Simulation summary

formula; case; method; remark; E_t − E_v (0/-2), 4H-SiC [eV]
interstitial O near the interface of SiO2 on the polar faces of 4H-SiC (model 3); 4.6 Å into the 4H-SiC from interface 1, the Si face, (0001), of 4H-SiC against SiO2, bonded to 1 C + 1 Si at charge 0, bonded to 3 Si at charge -2; TASK; "one site in one model; the same calculation in HSE06 missed its lab check"; 2.49